Simulation summary

## yavapaiite-type BaGe(PO$_{4}$)$_{2}$, (100) slab, outermost layer O, subsurface O and P
r²SCAN results
Δz of surface O (positive away from the slab center): 0.11 Å

## WOBr$_{4}$ in I4, hydrogen interstitial, in the growth limit that most favours this defect
r²SCAN+rVV10 with HSE06 band edges results
ΔE$_{f}$(q = 0) with the Fermi energy at the VBM: 1.18 eV
ΔE$_{f}$(q = -1) with the Fermi energy at the VBM: 3.76 eV

## tungsten telluride WTe$_{2}$ in Pmn2$_{1}$, dilute limit of Ba doping
r²SCAN+rVV10 results
remark: it replaces Te; with a chemical potential of -0.17 eV for the replaced atom
solution energy relative to the elemental solute: -1.05 eV

## lithium barium niobium nitride Li$_{3}$Ba$_{2}$NbN$_{4}$ in C2/c, (100) slab, outermost layer Li, subsurface Ba, from the bulk band edges
r²SCAN results
ionization energy: 2.68 eV

## (Co$_{0.25}$Rh$_{0.75}$)$_{2}$MnSn in Fm$\bar{3}$m, configurationally random alloy
r²SCAN results
formation enthalpy: -0.49 eV atom⁻¹

## NaPbB$_{5}$O$_{9}$ in P2$_{1}$/c, substitutional iron impurity at the sodium site
HSE06 results
E(−2/−3) - E$_{VBM}$: 5.74 eV
E$_{CBM}$ - E(−2/−3): 0.20 eV

## magnesium cadmium telluride MgCd$_{3}$Te$_{4}$ in P$\bar{4}$3m, substitutional indium impurity at the cadmium site, in the growth limit that most favours this defect
r²SCAN+rVV10 with HSE06 band edges results
remark: further charges may be stable
ΔE$_{f}$(q = +1) with the Fermi energy at the VBM: -0.93 eV
ΔE$_{f}$(q = -1) with the Fermi energy at the VBM: 2.94 eV

## La3AgSnS7 in P6_3, no. 173, (10-10) slab, terminated by a half-occupied layer of Ag, with 2 S beneath, from the bulk band edges
r²SCAN results
ionization energy: 5.22 eV